Calculated properties

Compound & Symmetry & Functional & Result \\
\hline
trigonal LaY$_{2}$NO$_{2}$ & P$\bar{3}$m1, No. 164 & MACE-MPA-0 (machine-learned potential) & elastic constant C44 80.63 GPa; Poisson's ratio (Hill average) 0.257; longitudinal speed of sound in a polycrystal 6.049 km/s; transverse speed of sound in a polycrystal 3.460 km/s; elastic Debye temperature 462.6 K \\
Ba2BeAs2 & Cmc21 & HSE06 & volume 31 Å³ per atom \\